According to r2SCAN, Hf2CO2 (P-3m1) has a formation energy from the elements of -2.55 eV per atom.
According to r2SCAN, the (210) orthorhombic ThRhGe surface (Pnma, No. 62) has a WF of 3.32 eV.
According to r2SCAN+rVV10, tetragonal Ti3Pt2Bi2 (I4/mmm, No. 139) has a total magnetic moment per atom of 0.00 μB/atom.
According to VASP (PBE), Cl on Ge(111) at +1.2% strain has a reaction energy for surface grafting of -0.452 eV per site, an ionization potential of 6.01 eV and a vacuum level relative to the conduction band minimum of 6.01 eV.
At the r2SCAN level, hexagonal IrPt2B2 (P63/mmc, No. 194) shows a total magnetic moment per atom of 0.00 μB/atom.
According to PBE, a surface of HO–Si(O)(O)–Si–NH2 dimers at a strain of +0.5% has an E_strain + E_steric of 0.50 eV per dimer.
According to r2SCAN+U, trigonal NaBiNi2O6 (P312, No. 149) has a total magnetic moment per atom of 0.00 μB/atom.
At the r2SCAN+rVV10 level, orthorhombic NbOBr2F (Cmcm, No. 63) shows a calculated density of 4.00 g/cc, an E_hull (compound itself excluded from the hull) of -11 meV atom⁻¹ and a cohesion energy of 4.85 eV per atom.